Simulation summary

Mg2CdZn2Te5 (I-4m2) was studied in r²SCAN and r²SCAN+rVV10, where its highest polar longitudinal frequency equals 302 cm-1.
MgTeO<sub>4</sub> (No. 13) was studied in DFT (r2SCAN), where its highest polar longitudinal frequency equals 852 cm-1.
VMgBiO<sub>5</sub> (No. 14) was studied in DFT (r2SCAN), where its highest polar longitudinal frequency equals 927 cm-1.
Within r²SCAN+U and HSE06, beta-BaV<sub>2</sub>P<sub>4</sub>O<sub>14</sub> is found to have a highest polar longitudinal frequency of 1280 cm-1.
Within r²SCAN and r²SCAN+rVV10, alpha-Ce(SO<sub>4</sub>)<sub>2</sub>·4H<sub>2</sub>O is found to have a highest polar longitudinal frequency of 3473 cm-1.
Nd<sub>2</sub>BaO<sub>4</sub> (No. 62) was studied in DFT (r2SCAN), where its highest polar longitudinal frequency equals 569 cm-1.
Fe3O2(PO4)2 (P21/c) was studied in r²SCAN+U and HSE06, where its highest polar longitudinal frequency equals 1247 cm-1.
Ca2MgSe3 (Immm) was studied in DFT (r2SCAN), where its highest polar longitudinal frequency equals 285 cm-1.
Within r²SCAN+U and HSE06, CsMnCl<sub>3</sub>·2H<sub>2</sub>O (No. 54) is found to have a highest polar longitudinal frequency of 3558 cm-1.
Within DFT (r2SCAN), CaLa2ZrO6 (R-3) is found to have a highest polar longitudinal frequency of 639 cm-1.
BaMn<sub>3</sub>P<sub>3</sub>O<sub>12</sub> (No. 74) was studied in r²SCAN+U and HSE06, where its highest polar longitudinal frequency equals 1183 cm-1.
TaK<sub>7</sub>As<sub>4</sub> (No. 31) was studied in r²SCAN and r²SCAN+rVV10, where its highest polar longitudinal frequency equals 253 cm-1.